Compound  Space group  System  Theory  Result
YPt  Pm-3m  (111) surface  PBE  specific surface energy 1.1 J/m^2
W₃ReGeAs₅  Cm, monoclinic  -  r2SCAN  E_form -0.1 eV per atom